DFT results

Na2HOBr (No. 11) by r²SCAN+D4 => volume 16.4 Å³/atom
Hf3RuCd2 (P4/mmm) by PET-OMat-S (machine-learned potential) => shear modulus (Hill average) 37.81 GPa, Young's modulus (Hill average) 101.4 GPa, elastic constant C11 170.3 GPa, elastic constant C12 81.60 GPa, elastic constant C13 88.44 GPa, elastic constant C33 114.1 GPa
AlAs, uniaxial [110] strain of -1.5% by r²SCAN => static dielectric constant 10.2; vs measured: unstrained AlAs (F-43m): static permittivity 10.06 (300 K)
TaNbRu3 (No. 63) by PBEsol => volume 15.3 Å³/atom
MgBe4CdTe6 (No. 143) by r²SCAN => density 4.931 g/cm³, mean distance to the nearest neighbour 2.508 Å, lattice constant a 7.250 Å, lattice constant c 6.941 Å, mean distance from Be to its 4 nearest neighbours 2.498 Å, mean distance from Mg to its 4 nearest neighbours 2.729 Å
SnCdS2 (No. 5) by PBEsol => calculated smallest direct gap 1.092 eV
Zn2InGa3O8 (No. 166) by PBEsol (remark: without LO-TO splitting) => highest zone-center phonon frequency 650 cm-1
Rb4Li2BiSb (No. 38), uniaxial [001] strain of -1.5% by HSE06 => calculated band gap 1.06 eV
Au2SiSb (R-3m) by r²SCAN+SOC => density of states within about 0.2 eV of the Fermi level 0.394 states/eV per atom, mean Fermi velocity 10.34 10⁵ m/s
Mg3Hg2ZnS6 (No. 156) by PBEsol => formation energy -0.90 eV/atom
Sc6As2PS3 (No. 12) by PBEsol => bulk modulus 100 GPa
Se4O9 (No. 148) by rVV10 => volume 13.0 Å³/atom
AuIn3Sb2Te2 (No. 115) by r²SCAN0 => calculated band gap 0.82 eV
BeS (No. 136) by M08-HX => calculated band gap 6.49 eV; vs measured: BeS (F-43m): band gap 5.5 eV
Cr2GaC (No. 12) by r²SCAN => net magnetic moment 1.05 μB/atom
Fr2MnI4Cl2 (No. 139) by PBEsol => transverse speed of sound in a polycrystal 1.042 km/s, elastic Debye temperature 103.3 K